Computed values

According to PBE, Al₂Cu [#164] (under biaxial strain of +4.5% in the (112̄0) plane) has a lowest zone-centre optic mode frequency (negative when imaginary) of 123.1 1/cm.

According to PET-OMAD-S (machine-learned potential), wurtzite BN (under biaxial strain of -1% in the (101̄0) plane) has a lowest zone-centre optic mode frequency (negative when imaginary) of 443.0 1/cm.

According to PET-OMat-S (machine-learned potential), MoNi2 [I4/mmm] has a lowest zone-centre optic mode frequency (negative when imaginary) of 176.5 1/cm.

At the PBEsol level, hcp Cu [P63/mmc] (-1.6% biaxial strain in the (0001) plane) shows a lowest zone-centre optic mode frequency (negative when imaginary) of 106.7 1/cm.

According to PBE, CsLi3O2 [P-3m1] has a lowest zone-centre optic mode frequency (negative when imaginary) of -46.45 1/cm, a mean electronic dielectric constant ε∞ of 2.722, a n∞ (orientational average) of 1.650 and a double refraction (ne − no) of -0.015.

At the PBE level, wurtzite AlSb [#186] (under biaxial strain of +1.2% in the (112̄0) plane) shows a lowest zone-centre optic mode frequency (negative when imaginary) of 49.03 1/cm.

According to PBEsol, MgGeN₂ [#156] (at 2 gigapascals) has a lowest zone-centre optic mode frequency (negative when imaginary) of 152.4 1/cm.

At the PBEsol level, PtCuAl₂ [#156] shows a lowest zone-centre optic mode frequency (negative when imaginary) of 72.86 1/cm.

According to PBEsol, wurtzite MgO (using the ZnO cell parameters) has a lowest zone-centre optic mode frequency (negative when imaginary) of 170.2 1/cm.

At the PET-MAD-S 1.6 (machine-learned potential) level, ordered Ga₀.₅In₀.₅Bi [#156] shows a lowest zone-centre optic mode frequency (negative when imaginary) of 27.14 1/cm.

According to PET-MAD-S 1.6 (machine-learned potential), BaZrO₂Se [#123] (at 2.5 gigapascals) has a lowest zone-centre optic mode frequency (negative when imaginary) of -108.8 1/cm.

According to MACE-MPA-0 (machine-learned potential), CuCdGaO₃ [#156] has a lowest zone-centre optic mode frequency (negative when imaginary) of -32.31 1/cm.